Calculated properties

CCSD(T)//ωB97X-D3(BJ) predicts that the polar dissociation of an isolated ScCl2(SH) molecule to ScCl(SH)⁺ and Cl⁻ by electron impact (remark: not checked against measurements) has a thermochemical threshold energy at 0 K of 8.65 eV.

ωB97X-D3(BJ) gives gaseous W(NtBu)2(NMe2)2⁺ (doublet, cation of: bis(tert-butylimido)bis(dimethylamido)tungsten (BTBMW)) a Hirshfeld charge on the W atom of 0.66 e, a least positive Hirshfeld charge on one tert-butylimido ligand of -0.08 e, a most positive Hirshfeld charge on one tert-butylimido ligand of -0.04 e, a least positive Hirshfeld charge on one dimethylamido ligand of 0.08 e, a most positive Hirshfeld charge on one dimethylamido ligand of 0.38 e and a Hirshfeld spin population on the W atom of -0.13.

HSE06 on r²SCAN geometries predicts that an O atom (bonded to 1 Ga and 2 Zn; 2.88 Å from the defect) at an O vacancy holding one H (charge +1; as H on metal; the missing O was bonded to 2 In and 1 Ga; nearest metals Ga at 1.7 Å, In at 2.0 Å, In at 2.4 Å, Ga at 3.3 Å and Zn at 3.8 Å) in underdense amorphous InGaZnO4 of density 4.75 g/cm³ (remark: such values missed their lab check; a learned potential made the glass) has a quadrupole coupling C_Q of ¹⁷O of 4.67 MHz.

r²SCAN+rVV10 predicts that the reaction H(g) + H* → H2(g) (abstraction by a radical) at a surface P atom on InP(001) 2×2 surface under H coverage (one H on each dimer, 1.39 nm² cell) (remark: not checked against measurements) has a reaction energy (from the separated reactants to the separated products) of -1.35 eV, a reaction energy (from the separated reactants to the adsorbed products, before desorption) of -1.42 eV and a desorption energy of the gaseous product of 0.08 eV.